First-principles data

We ran r²SCAN+rVV10 on a film of AlSb(110) on Ga2Se3(010) and found that its ideal work of separation (W_sep) is 0.537 J m-2, its d_min (film–substrate) is 2.46 Å and its interface dipole potential is 0.00765 eV.